Simulation summary

Formula; Symmetry; System; Theory; Remark; Fermi contact hyperfine coupling of ¹²⁵Te [MHz]; Anisotropic ¹²⁵Te hyperfine constant b (A∥ = a + 2b) [MHz]
diamond cubic Si; Fd-3m, no. 227; Au–Te defect pair (Au_Si–Te_Si), charge 0, spin 1/2, about Cs symmetry, nucleus: Te with 3 Si at 2.56 to 2.57 Å and 1 Au at 2.75 Å, part of the defect, 2.75 Å from the atom with the most spin; HSE06 hybrid DFT; "the isotropic part lacks core polarization; in a test radical the isotropic part was over 25% off the all-electron value"; 71.0; 2.31